{"compound": "monoclinic HfO2", "space_group": "P21/c", "system": "Sn on Hf's site next to W on Hf's site, charge -1, spin 1/2, about C1 symmetry, nucleus: O with 1 W at 2.12 Å, 2 Hf at 2.14 to 2.21 Å and 1 Sn at 2.38 Å, 2.12 Å from the atom with the most spin", "method": "HSE", "remark": "this charge is never the stable one; may be spin-contaminated", "oxygen-17 hyperfine interaction tensor eigenvalue closest to zero [MHz]": 41.0, "¹⁷O HFC principal value Aii (second largest in magnitude) [MHz]": 47.7, "principal component of A(¹⁷O) with the largest absolute value [MHz]": 70.9, "core contribution to the ¹⁷O Fermi contact term [MHz]": -5.92}
{"compound": "Al2O3", "space_group": "R-3c", "system": "cleavage through a sheet of interstitial H in the (01-12) plane, corundum-type structure, 2.05 H per nm² or 1 per 2 primitive cells of the plane, neutral cell, cut between atomic planes 1.35 Å apart, with O outermost on both sides", "method": "r²SCAN", "cleavage stress σ at an opening of 2.2 Å (unrelaxed) [GPa]": 3.64}
{"compound": "Mg/Sn co-substituted wurtzite GaN with cation-site fractions of 8.33% Mg and 8.33% Sn", "system": "stress-free, one Ga₄₀Mg₄Sn₄N₄₈ SQS, homogeneous ferroelectric reversal along the path through the layered-hexagonal nonpolar reference", "method": "HSE06 on r²SCAN+rVV10 geometries", "computed band-gap energy (at the transition state) [eV]": 2.19}
{"compound": "β-Si₃N₄ (0001) facet functionalized with NH₂ at 6.0/nm² and NH at 6.0/nm²", "system": "C atom (in a molecule with no bond to the surface; bonded to 3 H and O; one of 3 alike) of intact adsorbed Si(nPr)(OMe)3, surface coverage 0.67 nm⁻²", "method": "PBEsol ΔSCF on r²SCAN+rVV10 geometries", "remark": "its lab check passed, but had no case like this", "C 1s core-level binding energy (CLBE, from the surface's pre-adsorption vacuum level, aligned to one measured peak) [eV]": 291.30}
{"compound": "silylation channel of the gas-phase IrCl₃ + SiH₂Cl₂ reaction leading to Ir(SiHCl₂)Cl₂ + HCl", "method": "ωB97M-V//ωB97X-D3(BJ)", "Eckart tunneling correction factor for the highest transition state at 100 °C": 1, "Eckart tunneling correction factor for the highest transition state at 200 °C": 1, "Eckart tunneling correction factor for the highest transition state at 300 °C": 1, "Eckart tunneling correction factor for the highest transition state at 400 °C": 1}
{"compound": "alpha-quartz SiO₂", "system": "fluorine replacing oxygen neighboring hafnium replacing silicon, M_tot = 0 μ_B at q = +1, M_tot = 1 μ_B at q = 0, metastable state at q = 0", "method": "r²SCAN", "remark": "it has rearranged away from the named sites; one charge is never the lowest (negative U); from an extrapolated curve; such values missed their lab check", "E_rel (q = 0, from the q = +1 geometry) [eV]": 1.56}
{"compound": "titanium diffusion along the Σ11 (113)[1-10] symmetric tilt grain boundary in face-centered cubic rhodium", "method": "GGA-PBEsol", "remark": "the same calculation in r2SCAN missed its lab check", "Q along [1-10] (formation + migration) [eV]": 2.56, "Q along [33-2] (formation + migration) [eV]": 3.56, "activation energy difference relative to bulk diffusion, along the easiest direction [eV]": -1.51, "segregation-corrected activation energy difference, Qgb + E_seg − Q_bulk (easiest direction) [eV]": -1.57}
{"compound": "gas-phase dissociation SeH(NEt2) → SeH + NEt2", "method": "r²SCAN-D4//ωB97X-D3(BJ)", "remark": "not checked against measurements", "bond cleavage energy at 0 K [eV]": 1.79}
{"compound": "Cu on the Ni site at the coincidence interface between NiAl(110) and Si-terminated 3C-SiC(111)", "system": "1 solute per 1.16 nm², 10:14 surface unit cell match, twist angle 10.9°, SiC strain 1.4% and -0.6%", "method": "r²SCAN", "remark": "not checked against measurements; an idealized interface, with no sites tried inside the SiC", "energy change on moving the solute from a substitutional site in bulk NiAl to the most stable segregation site [eV]": -0.23}
{"compound": "amorphous oxide of Ga and Zn in the atomic ratio 1:5", "system": "8 non-hydroxyl O atoms (those within 4 Å of the defect) at interstitial H (charge +1; as a hydroxyl; nearest metals Zn at 2.6 Å, Zn at 2.6 Å, Zn at 2.7 Å, Zn at 3.1 Å and Ga at 3.4 Å)", "method": "r²SCAN", "remark": "not checked against measurements; a learned potential made the glass; includes a lasting rearrangement of the glass; without the cell's charged background, about 0.2 eV higher per unit of positive charge", "mean initial-state ΔEB(O 1s) relative to the same atoms with no defect [eV]": 0.01}
{"compound": "SiO2 on the polar faces of 4H-SiC (model 3)", "system": "C atom (bonded to 4 Si at 1.87 to 1.89 Å; 4.9 Å from the defect's centre; 3.9 Å into the 4H-SiC from the interface at the Si face (0001) of 4H-SiC) at interstitial H (charge -1; 7.0 Å into the 4H-SiC from the interface at the C face (000-1) of 4H-SiC) in a stack", "method": "HSE06 ΔSCF", "remark": "atoms' shifts narrowly missed their lab check; one small model of the interface", "XPS binding-energy shift of C 1s from the same atom's defect-free value [eV]": -0.32}
{"compound": "Sn(NMe2)4 adsorbed on Si(100)-(2×1), with one F on each dimer atom", "system": "coverage 0.85 per nm², intact", "method": "r²SCAN+rVV10", "remark": "at best metastable, as a reacted form is lower in r2SCAN+rVV10", "adsorption-induced deformation energy of the surface [eV]": 2.08, "molecular deformation energy on adsorption [eV]": 0.72, "interaction energy between the distorted adsorbate and distorted surface [eV]": -3.91, "non-local van der Waals contribution to the adsorption energy [eV]": -0.80}
{"compound": "amorphous InGaZnO₄ quenched at 270 K/ps", "system": "O atom (neighbours Zn at 2.05 Å (which has 4 O), In at 2.13 Å (5 O), In at 2.14 Å (5 O), In at 2.24 Å (5 O)), defect-free quenched configuration #8, spectral broadening 1 eV, measured ZnO peak used as the energy calibration standard", "method": "LAK with a full core hole on r²SCAN geometries", "remark": "not checked against measurements; a learned potential made the glass", "O K-edge XAS peak cross-section (1st of 3 peaks) [Mb]": 1.23, "σ_peak (O K-edge, 2nd of 3 peaks) [Mb]": 0.68, "absolute height of the 3rd of 3 oxygen K-edge absorption peaks [Mb]": 0.49}
{"compound": "tellurium-doped AlP (F-43m) with a dopant concentration of 7.6×10²⁰ atoms/cm³ (3.12% of the phosphorus replaced)", "system": "non-SOC calculation, ordered array of neutral impurities, host at its undoped r2SCAN lattice constants", "method": "LAK on r²SCAN geometries", "remark": "the same calculation in HSE06 missed its lab check", "Drude effective mass of the dopant-free host with as many conduction electrons, modelled with rigid bands [m_e]": 0.450, "unscreened intraband plasma energy ħω_p of the dopant-free host with the Fermi level rigidly shifted to the same electron density [eV]": 1.53}
{"compound": "gaseous Ag(PMe3)", "system": "name: (trimethylphosphine)silver", "method": "G0W0@ωB97X-D3(BJ)//ωB97X-D3(BJ)", "remark": "not checked against measurements", "binding energy of occupied level 7, counted from the highest, with levels of like energy grouped [eV]": 12.5, "binding energy of occupied level 8, counted from the highest, with levels of like energy grouped [eV]": 14.3, "binding energy of occupied level 9, counted from the highest, with levels of like energy grouped [eV]": 14.8, "binding energy of occupied level 10, counted from the highest, with levels of like energy grouped [eV]": 15.5, "binding energy of occupied level 11, counted from the highest, with levels of like energy grouped [eV]": 15.9, "binding energy of occupied level 12, counted from the highest, with levels of like energy grouped [eV]": 18.4}
{"compound": "beta-Ga₂O₃", "space_group": "C2/m", "system": "calcium replacing gallium neighboring chlorine replacing oxygen, charge +2, spin 1, on the Ga site with 4 O at a mean 1.84 Å and the O site with 3 Ga at a mean 1.91 Å, about C1 symmetry", "method": "HSE", "integrated spin density summed over all Ca sites [electrons]": 0.01, "integrated spin density summed over all Cl sites [electrons]": 0.01, "integrated spin density summed over all Ga sites [electrons]": -0.04, "integrated spin density summed over all O sites [electrons]": 2.02}
{"compound": "decomposition CHNH₂* → NH₂* + CH* on θ-CuAl₂(101) with Al/Cu termination", "method": "harmonic transition-state theory on optB88-vdW//rev-vdW-DF2", "remark": "the same calculation in rev-vdW-DF2 missed its lab check on barriers", "log10 k_fwd (s⁻¹) at 200 °C": 3.4, "log10 k_fwd (s⁻¹) at 300 °C": 5.2, "log10 k_fwd (s⁻¹) at 400 °C": 6.5, "log10(k_rev/s⁻¹) at 300 °C, per site at unit coverages": -2.0}
{"compound": "oxygen vacancy close to the interface between amorphous Al₂O₃ and (-201) β-Ga₂O₃", "system": "6.0 Å into the β-Ga2O3 from interface 1, total charge +2, reaction: H in the O vacancy + H on a nearby anion → the vacancy + H2", "method": "HISS", "remark": "one path at one site in one model; not checked against measurements", "activation energy of the forward reaction [eV]": 1.27, "back-reaction barrier, Eb,rev [eV]": 0.64, "total-energy change from initial to final state [eV]": 0.63}
{"compound": "ZrSiO4", "space_group": "I41/amd", "system": "vacancy of O, net spin 0 μB at charge 0 and 1 μB at charge -1", "method": "HSE", "remark": "such energies were too low in their lab check", "vertical photoionisation energy for electron release from charge state -1 [eV]": 1.41, "vertical PL energy, valence band hole captured by the defect at q = -1 [eV]": 5.05}
{"compound": "O + Nb(CH₃)₃Cl₂ → OH + Nb(CH₂)(CH₃)₂Cl₂ (abstraction, gas phase)", "method": "ωB97X-D3(BJ)", "length of the first reactant's carbon–hydrogen bond undergoing reaction [Å]": 1.10, "Mayer bond order of the first reactant's reacting carbon–hydrogen bond": 0.92, "Nb Hirshfeld charge (first reactant) [e]": 0.79, "net atomic charge on the first reactant's reaction-site C from Hirshfeld population analysis [e]": -0.28}
{"compound": "ligand substitution reaction [Rh(H₂O)₆]³⁺ + C₆H₅N₃ → [Rh(C₆H₅N₃)(H₂O)₅]³⁺ + H₂O in water", "system": "ligand, in any protonation state: benzotriazole", "method": "ωB97M-V/C-PCM//B3LYP-D4 with no outer waters", "remark": "the same calculation in ωB97M-V/SMD missed its lab check", "binding constant expressed as log10 K at 25 °C": 9.9}
{"compound": "a single Co adatom on Co(0001) with Pt in a quarter of its top layer", "method": "r²SCAN+rVV10", "remark": "this method missed its lab check on metal adatoms; the added element's arrangement is assumed", "Eb of the adatom relative to the free atom (negative = bound) [eV]": -3.843}
{"compound": "perovskite SrZrO3 with 2 interstitial H and 1 Sr vacancy in 8 formula units", "system": "lowest arrangement found, stress-free, space group Pm", "method": "GGA-PBEsol", "remark": "not checked against measurements", "frequency of the lowest optical mode at Γ in the 41-atom cell without LO-TO splitting [cm^-1]": 59, "highest optic-mode wavenumber at the Brillouin-zone centre (cell of 41 atoms, LO–TO splitting omitted) [cm^-1]": 3587}
{"compound": "Cl2 adsorbed on bare rutile SnO2(110)", "system": "coverage 0.78 per nm², intact", "method": "r²SCAN+rVV10", "remark": "not checked against measurements; depends on the slab's thickness; at best metastable, as a reacted form is lower in r2SCAN+rVV10", "adsorption energy, defined as E(adsorbate/surface) − E(surface) − E(free adsorbate) [eV]": -0.87}